Simulation summary

[DFT-LDA] Mo2Ru3Si3Ge2 in P2/m, no. 10, v_Si (q = 0) defect (next to 2 Ge, 2 Mo, 6 Ru and 4 Si), 30-atom supercell: density of states within about 0.4 eV of the Fermi level = 0.539 states/eV per atom
[r²SCAN+D3(BJ)] Ba2In5Al2Ga in P-4m2: density of states within about 0.4 eV of the Fermi level = 0.271 states/eV per atom
[HISS] intermetallic YIn7 in Fm-3m, no. 225, O_i (q = 0) defect, 32-atom supercell: density of states within about 0.4 eV of the Fermi level = 0.405 states/eV per atom
[HISS] ordered Sn0.4375Ge0.375Si0.1875 in P3m1, no. 156, v_Sn (q = 0) defect (site 6 of 7), 48-atom supercell: density of states within about 0.4 eV of the Fermi level = 0.130 states/eV per atom
[r2SCAN meta-GGA] intermetallic ScZr3Rh12 in P4/mmm, no. 123, W_Zr defect (site 2 of 2), 1-in-6 replacement: density of states within about 0.4 eV of the Fermi level = 0.803 states/eV per atom
[MS-B86bl] Mn7Fe9 in Pm-3m, Mo substituting for Fe (next to 8 Fe), 1 in 18: density of states within about 0.4 eV of the Fermi level = 0.903 states/eV per atom, spin polarisation near the Fermi level = 74.09 %, net spin moment of the cell = 49.04 μB, largest spin moment on one atom = 2.587 μB
[DFT (PBEsol)] Ti2SnN in P63/mmc, neutral Ti vacancy, 32-atom cell: density of states within about 0.4 eV of the Fermi level = 0.619 states/eV per atom
[HSEsol] intermetallic Co2PtCu5 in Cmmm, no. 65, Zn_Co defect (next to 2 Co and 10 Cu), 1-in-8 replacement: density of states within about 0.4 eV of the Fermi level = 0.252 states/eV per atom, spin polarisation near the Fermi level = -15.86 %, largest spin moment on one atom = 2.331 μB
[HSE12s] Ti4Mo4C3N5 in P3m1, W substituting for Mo (site 2 of 4), 25% W: density of states within about 0.4 eV of the Fermi level = 0.372 states/eV per atom
[DFT (PBEsol)] intermetallic Pt13Ag3 in P-6m2, no. 187: density of states within about 0.4 eV of the Fermi level = 1.106 states/eV per atom
[DFT (PBEsol)] TaSi2 in P3112, Fe substituting for Ta, 1 in 9: density of states within about 0.4 eV of the Fermi level = 0.321 states/eV per atom
[DFT (PBEsol)] Ti2VC2 in C2/m, neutral C vacancy (next to 5 Ti and 1 V), 30-atom cell (remark: doubtful: the average over energy may be far from the value at the Fermi level itself, and can even change the other way): density of states within about 0.4 eV of the Fermi level = 0.620 states/eV per atom
[HISS] intermetallic MoIr7 in Fm-3m, no. 225, v_Ir (q = 0) defect (next to 10 Ir and 2 Mo), 32-atom supercell: density of states within about 0.4 eV of the Fermi level = 0.558 states/eV per atom
[MN15-L] ordered HfTaS0.5Se3.5 in P3m1, no. 156, Ta_i (q = 0) defect, 36-atom supercell: density of states within about 0.4 eV of the Fermi level = 0.467 states/eV per atom
[SCAN+rVV10] Mg5ZnIn2 in C2/m: density of states within about 0.4 eV of the Fermi level = 0.360 states/eV per atom
[HSE06 hybrid DFT] VIr3 in Pm-3m, Mg substituting for V, 25% Mg: density of states within about 0.4 eV of the Fermi level = 0.495 states/eV per atom
[DFT (PBEsol)] intermetallic HfPdAgAl in F-43m, no. 216, Pb_Al defect, 1-in-8 replacement: density of states within about 0.4 eV of the Fermi level = 0.371 states/eV per atom
[r²SCAN+D3(BJ)] ordered SrMg0.5Zn0.5 in P4/mmm, no. 123, Li_Zn defect, doped with 10% lithium: density of states within about 0.4 eV of the Fermi level = 0.765 states/eV per atom
[DFT (PBEsol)] intermetallic InAu2Bi in Pmmn, no. 59, Au_Bi (q = 0) defect, 32-atom supercell: density of states within about 0.4 eV of the Fermi level = 0.389 states/eV per atom
[r²SCAN+rVV10] intermetallic NbAu2 in P6/mmm, no. 191, Bi_Nb defect, 1-in-9 replacement: density of states within about 0.4 eV of the Fermi level = 0.449 states/eV per atom
[MS-PBEl] Pt7ZnSi2 in I4/mmm: density of states within about 0.4 eV of the Fermi level = 0.422 states/eV per atom
[HSE12s] tungsten rhodium boride W3RhB3 in Cmcm, no. 63: density of states within about 0.4 eV of the Fermi level = 0.317 states/eV per atom
[r2SCAN meta-GGA] AgCu2SbSe4 in I-42m, no. 121, Mg_Ag defect, 1-in-4 replacement: density of states within about 0.4 eV of the Fermi level = 0.273 states/eV per atom
[DFT (PBEsol)] CdO in I4/mcm: density of states within about 0.4 eV of the Fermi level = 0.138 states/eV per atom